Task: estimate the r²SCAN result for double perovskite Ba₂ScSbO₆ (+2.25% biaxial strain in the (001) plane).
Answer: atomic volume 14.3 Å3/atom

Q: What does r2SCAN+rVV10 give for SrCdOSe [P6₃mc]?
A: The atomic volume is 22.7 Å3/atom.

Q: What does HSE06+D3(BJ) give for Ti₃Te₂ [I4/mmm]?
A: The atomic volume is 19.5 Å3/atom.

Q: What does HSE06 give for TiPdAuIn [F-43m]?
A: The atomic volume is 17.1 Å3/atom.

Task: estimate the LDA result for YHfZr [P3m1].
Answer: atomic volume 23.3 Å3/atom

Task: estimate the PBEsol result for AgCuAl₂Te₄ [I4̄2m].
Answer: atomic volume 28.4 Å3/atom

Q: What does PBEsol give for Hf3Rh6Zn2Ga [Immm]?
A: The atomic volume is 14.9 Å3/atom.

Q: What does r²SCAN give for TiMoSi [Ima2]?
A: The atomic volume is 14.8 Å3/atom.